Calculated properties

Crystal, Space group, System, Method, Remark, Result
"dried non-crystalline SiO2 with strained, surface-exposed Si and free OH at an areal density of 1.4 nm⁻²", -, "C atom (in C5H13AlO; bonded to 3 H and Al; one of 2 alike) of reacted AlMe2(OiPr) (inserted into a surface Si-O bond), 0.69 nm⁻² coverage", r²SCAN ΔSCF on r²SCAN+rVV10 geometries, "not checked against measurements; one small patch, and a learned potential made the glass; the surface is metastable, as it has a lower form; other products may be lower", initial-state part of the C 1s shift (relative to C bonded to 3 H and Al in gaseous AlMe2(OiPr)) 0.18 eV
alpha-Al2O3, R-3c, "C on Al's site next to Zr on Al's site, charge +2, atom: C with 3 O at 1.30 Å, part of the defect", r²SCAN ΔSCF, such values missed their lab check, initial-state part of the C 1s shift (relative to C on Al's site at charge +1) 0.26 eV
surface-hydroxylated m-ZrO2(-111) (4.5 OH_br/nm²), -, "C atom (in C9H17N2O3Zr; bonded to 3 H and N; one of 4 alike) of the adsorbed product of the step O-Zr(C5H5)(NMe2)2* + O3 → O-Zr(NMe2)2(C5H5O3)* (earlier: ZrCp(NMe2)3 binds at O-H and loses NMe2 as HNMe2), 0.75 nm⁻² coverage", r²SCAN ΔSCF on r²SCAN+rVV10 geometries, not checked against measurements; the product may have lower forms, initial-state part of the C 1s shift (relative to C bonded to 3 H and N in gaseous ZrCp(NMe2)3) 0.29 eV
buckled-dimer Si0.5Ge0.5(100)p(2×2) surface without adsorbates, -, "C atom (bonded to 3 C) of intact adsorbed Ru(EtCp)2, 0.82 nm⁻² coverage", r²SCAN ΔSCF on r²SCAN+rVV10 geometries, "not checked against measurements; one random arrangement of the alloy; partly dissociated, with a bond stretched by over 18%", initial-state part of the C 1s shift (relative to C bonded to 3 C and Ru in gaseous Ru(EtCp)2) 1.05 eV
"O-covered Pt(111) (0.25 ML, fcc sites, 2×2)", -, "C atom (in C9H15Pt; bonded to 3 H and Pt; 4.4 Å above the adsorbate-free surface's top heavy atom; one of 2 alike) of the adsorbed product of the step Pt(MeCp)Me3 → C9H15Pt* + H* (Pt(MeCp)Me3 dissociates at a C-H bond of the ring's methyl), 0.94 nm⁻² coverage", r²SCAN ΔSCF on r²SCAN+rVV10 geometries, not checked against measurements; the program warned about the relaxation's electronic state; the product may have lower forms, "initial-state part of the C 1s shift (relative to C bonded to 3 H and Pt in gaseous Pt(MeCp)Me3, after adding the adsorbate-free surface's work function) 1.93 eV"
bare Ge(100) p(2×2) surface with tilted dimers, -, "C atom (bonded to H, C and 2 Co) of intact adsorbed dicobalt hexacarbonyl tert-butylacetylene, 0.78 nm⁻² coverage", r²SCAN ΔSCF on r²SCAN+rVV10 geometries, "not checked against measurements; partly dissociated, with a bond stretched by over 18%", "initial-state part of the C 1s shift (relative to C bonded to H, C and 2 Co in gaseous CCTBA) 0.29 eV"
bare Ta(110), -, "C atom (in C2H5Ga; bonded to 3 H and C) of reacted GaEt3 (split into C2H5Ga (on Ta), C2H5 (on Ta), C2H4 (on Ta) and H (on Ta)), coverage 0.81 per nm²", r²SCAN ΔSCF on r²SCAN+rVV10 geometries, not checked against measurements; other products may be lower, "initial-state part of the C 1s shift (relative to C bonded to 3 H and C in gaseous GaEt3, after adding the adsorbate-free surface's work function) 1.13 eV"
clean Cu(111), -, "C atom (in C4H10AlO; bonded to 3 H and Al) of the adsorbed product of the step AlMe2(OiPr) → AlMe(OiPr)* + Me*, 1.14 nm⁻² coverage", r²SCAN ΔSCF on r²SCAN+rVV10 geometries, not checked against measurements; the product may have lower forms, "initial-state part of the C 1s shift (relative to C bonded to 3 H and Al in gaseous AlMe2(OiPr), after adding the adsorbate-free surface's work function) 0.86 eV"
clean (100)-oriented TiN surface, -, "C atom (bonded to 3 H and C; 2.8 Å above the adsorbate-free surface's top heavy atom; one of 2 alike) of intact adsorbed tBuCOOH, 0.86 nm⁻² coverage", r²SCAN ΔSCF on r²SCAN+rVV10 geometries, "not checked against measurements; at best metastable, as a reacted form is lower", "initial-state part of the C 1s shift (relative to C bonded to 3 H and C in gaseous tBuCOOH, a mean over 3 such atoms, after adding the adsorbate-free surface's work function) -0.01 eV"
clean (111)-oriented Cu2O surface, -, "C atom (bonded to 3 H and C) of intact adsorbed acetic acid, 0.81 nm⁻² coverage", r²SCAN ΔSCF on r²SCAN+rVV10 geometries, "not checked against measurements; another termination may be more stable; the surface is metastable, as it has a lower form; includes a rearrangement of the slab", initial-state part of the C 1s shift (relative to C bonded to 3 H and C in gaseous AcOH) 0.89 eV
Ru(0001) with 1 ML of H in fcc sites, -, "C atom (bonded to 3 H and C; one of 6 alike) of intact adsorbed SiH2(NHtBu)2, 0.63 nm⁻² coverage", r²SCAN ΔSCF on r²SCAN+rVV10 geometries, "not checked against measurements; at best metastable, as a reacted form is lower", "initial-state part of the C 1s shift (relative to C bonded to 3 H and C in gaseous SiH2(NHtBu)2, after adding the adsorbate-free surface's work function) 0.89 eV"
distorted form of the adsorbate-free c-TaN(100) surface, -, "C atom (in C6H15NSi; bonded to H, N and 2 C; one of 2 alike) of reacted SiH3(NiPr2) (split into C6H16NSi (on N and Ta) and H (on Ta)), 0.65 nm⁻² coverage", r²SCAN ΔSCF on r²SCAN+rVV10 geometries, "not checked against measurements; the thin slab distorts; the surface is metastable, as it has a lower form; the slab is probably too thin, so it may be 0.4 eV off; other products may be lower", "initial-state part of the C 1s shift (relative to C bonded to H, N and 2 C in gaseous SiH3(NiPr2), after adding the adsorbate-free surface's work function) 0.25 eV"